Within RPBE, N at the coincidence interface between Ir(111) and N-terminated TiN(111) (Γ = 1/1.02 atoms/nm², 16:13 interface supercell, twisted by 13.9°, TiN lattice strained 0.8% and 0.8%) (remark: not checked against measurements; an idealized interface, with no sites tried inside the TiN) is found to have a segregation energy at the most stable site, relative to an interstitial site in bulk Ir (negative = favorable segregation) of -1.49 eV.
N solute atom at the Σ3 (112) symmetric tilt grain boundary about [1-10] in fcc Ir (one solute per 0.72 nm² of boundary area) was studied in PBEsol (remark: the same calculation in r2SCAN missed its lab check), where its segregation energy at the most stable site, relative to an interstitial site in bulk Ir (negative = favorable segregation) equals -0.83 eV.